Crystal; System; Functional; Remark; Franck–Condon (vertical) transition level from charge +2 to +1, above Ev of a-InGaZn₄O₇ [eV]; E_relax after vertical transition (+2 → +1) [eV]; Mass-weighted displacement ΔQ between charge states +2 and +1 [amu^½ Å]
Ga on Hf's site near the interface of amorphous HfO2 on amorphous InGaZn4O7; 6.0 Å into the amorphous HfO2 from interface 2, at a site bonded to 6 O; HSE06; "one site in one model; one charge is only metastable; the glass itself may hold the carrier; involves a charge at which the stack's own anions bond to each other; this method missed its lab check; includes rebonding"; 2.97; 2.90; 23.0